At the r²SCAN+rVV10//rev-vdW-DF2 level, SiBr₂Cl* on Si-terminated t-WSi₂(112) (remark: the same calculation in rev-vdW-DF2 missed its lab check) shows a formation energy ΔEf with respect to gaseous HCl, SiH₄, HBr and H₂ of -3.76 eV.

According to rev-vdW-DF2, AlI adsorbed on Al/Ir-terminated IrAl(110) (remark: this method missed its lab check on binding energies) has an adsorption free energy in the harmonic approximation at 200 °C and 10 Pa of -2.14 eV, an adsorption free energy in the harmonic approximation at 300 °C and 10 Pa of -1.89 eV and an adsorption free energy in the harmonic approximation at 400 °C and 10 Pa of -1.64 eV.

According to r²SCAN, interstitial B at the coincidence interface of Si-terminated NiSi2(111) with Ti-terminated TiN(111) (one solute atom per 0.88 nm², matched at 7:12 surface cells, rotated by 10.9°, TiN strained by -2.8% and -2.8%) (remark: not checked against measurements; an idealized interface, with no sites tried inside the TiN) has a minimum segregation energy over all sites, referenced to an interstitial site in bulk NiSi₂ (negative = attractive) of -3.30 eV.

According to r²SCAN, ZnO in the wurtzite structure ((0001) film at -1% biaxial strain) (remark: the same calculation in r2SCAN+rVV10 missed its lab check) has an optical dielectric constant normal to the c-axis of 4.32 and an out-of-plane optical dielectric constant (parallel to c) of 4.44.